Computed values

We ran r²SCAN+rVV10 on the reaction Si2H6(g) → SiH3* + SiH3* (dissociative adsorption; SiH3 goes to the Si atom and SiH3 to the Ge atom) at the two atoms of one dimer (bare Si and bare Ge) on strained Si0.5Ge0.5(001)-(2×1):H, lattice-matched in plane to Si (−2.0%), with the reaction site excluded from the H coverage (lateral cell area of 2.36 nm²) (remark: not checked against measurements; one random arrangement of the alloy) and found that its E_ads before reaction (negative = bound) is -0.55 eV and its overall reaction energy, from the separated reactants to the product is -2.37 eV. We ran RPBE//r²SCAN+rVV10 on the etch step (*Ge)2SiCl2 + Cl2(g) → (*Ge)SiCl3 + *GeCl (Cl2 breaking the Si-Ge back bond; once the site has reacted with 1 Cl2; Ge in place of three of the site's Si neighbours) on Si(100)-(2×1) passivated with one Cl per dimer atom (two per dimer) (A = 1.18 nm² per surface cell) (remark: not checked against measurements; includes the strain of a crowded layer) and found that its E_ads before reaction (negative = bound) is 0.17 eV and its reaction energy ΔEr from the isolated reactants to the product is -1.30 eV. We ran HSE06-D3(BJ)//r²SCAN+rVV10 with a CCSD(T) cluster correction on the etch step (*O)3SiF + CF2(g) → (*O)2SiF-CF2-*O (CF2 inserting into the Si-O back bond) on α-cristobalite SiO2(101) surface with a coverage of 4.9 F/nm² (1.63 nm² slab model) (remark: not checked against measurements) and found that its adsorption energy E_ads before reaction (negative = exothermic) is -0.18 eV and its energy of the product state with respect to the non-interacting reactants is -0.34 eV. We ran RPBE//r²SCAN+rVV10 on the reaction AsH3(g) → AsH2* + H* (dissociative adsorption) at the two atoms of one dimer (bare Ge and bare Ge) on otherwise H-covered Ge(001)-2×1 (2.56 nm² cell) (remark: not checked against measurements) and found that its E_ads before reaction (negative = bound) is -0.22 eV and its overall reaction energy, from the separated reactants to the product is -1.18 eV. We ran r²SCAN+rVV10 on the etch step Cl2(g) → 2 Cl (each on 1 Co and 1 Si) (Cl2 breaking its Cl-Cl bond) on bare (111) face of CoSi2 whose outermost trilayer is Si–Co–Si (A = 1.10 nm² per surface cell) (remark: not checked against measurements) and found that its E_ads before reaction (negative = bound) is -0.24 eV and its reaction energy ΔEr from the isolated reactants to the product is -4.30 eV. We ran HSE06-D3(BJ)//r²SCAN+rVV10 on the reaction Mg(C5H5)2(g) + H* → MgC5H5* + C5H6(g) (exchange with a surface group; the molecule's C atom bonds to the surface group's H atom, and the rest of the molecule stays on the surface) at a surface In atom on hydrogen-covered InN(0001) (75% H coverage of the top-layer atoms, lateral cell area 1.30 nm²) (remark: not checked against measurements) and found that its E_ads before reaction (negative = bound) is -1.27 eV, its reaction energy ΔE, separated reactants → separated products is -0.23 eV, its ΔE_rxn from the separated reactants to the adsorbed products, prior to desorption is -0.86 eV and its desorption energy of the gaseous product is 0.63 eV. When the etch step (*C)2SiF2 + HF(g) → (*C)SiF3 + *CH (HF breaking the Si-C back bond; once the site has reacted with 1 HF) on SiC (4H polytype, (0001) surface, each top Si singly H-terminated) (0.98 nm² slab model) is calculated with RPBE//r²SCAN+rVV10 (remark: not checked against measurements; on the hexagonally stacked one of this polytype's two terraces), the adsorption energy E_ads before reaction (negative = exothermic) is -0.04 eV. We ran HSE06-D3(BJ)//r²SCAN+rVV10 on the ligand transfer F* + Sn(acac)2 → acac* + SnF(acac), which hands acac to a top Al atom (originally bonded to 5 F) on α-AlF3 (11-20) (A = 1.39 nm² per surface cell) (remark: not checked against measurements) and found that its E_ads before reaction (negative = bound) is -2.32 eV, its overall reaction energy, separated reactants to separated products is -1.74 eV, its ΔE_rxn (separated reactants → adsorbed products, before desorption) is -1.82 eV and its product desorption energy is 0.07 eV.